DFT results

short-circuited Ru(0001)/Hf0.5Zr0.5O2(111)/Ru(0001) capacitor with a polar Pca2_1 film, 6 cation planes thick, ordered alloy, hcp Ru strained to fit the film, abrupt single-domain model, polarization counted from cubic fluorite, with 1/2 H added for each outermost cation at its top interface, polarized toward the top interface, at the interface that the polarization points toward; r2SCAN+rVV10 (remark: not checked against measurements); areal density of contacts from the film's Zr to the electrode's Ru: 15.5 per nm²; shortest length of contacts from the film's Zr to the electrode's Ru: 2.99 Å; mean length of contacts from the film's Zr to the electrode's Ru: 3.41 Å; areal density of contacts from the film's Hf to the electrode's Ru: 13.3 per nm²; shortest length of contacts from the film's Hf to the electrode's Ru: 3.04 Å; mean length of contacts from the film's Hf to the electrode's Ru: 3.41 Å
zero-bias junction of FE Hf0.5Zr0.5O2(001) (Pca2_1) with O-terminated RuO2(100) on both sides, 4 cation planes thick, ordered alloy, rutile RuO2 strained to fit the film, abrupt single-domain model, polarization counted from cubic fluorite, polarity named as it started, at the interface that the polarization points toward; r2SCAN+rVV10 (remark: not checked against measurements; the film distorted out of its phase; the film reconstructed here); areal density of contacts from the film's Zr to the electrode's Ru: 7.6 per nm²; shortest length of contacts from the film's Zr to the electrode's Ru: 2.96 Å; mean length of contacts from the film's Zr to the electrode's Ru: 3.27 Å